| Compound | Space group | System | measured | Method | Remark | Surface energy per unit area [J/m^2] |
|---|---|---|---|---|---|---|
| TiVWN3 | Amm2 | (010) surface, 7.1 Å film | - | PBE | - | 2.81 |
| beta-GaAlO₃ | - | (110) face, 5.8 Å film | - | PET-OMAD-S (machine-learned potential) | - | 1.22 |
| β-silicon nitride | - | (0001) face, 4.4 Å film | Si3N4 (phase not stated): mean surface energy 1.8 J/m² (powder, clean, not oxidised) | SevenNet-0 (machine-learned potential) | - | 2.73 |
| In₃P₂As | P3m1, #156 | (112̄0) face, 6.3 Å film | - | LDA | doubtful: it includes the strain energy of another functional's geometry | 0.76 |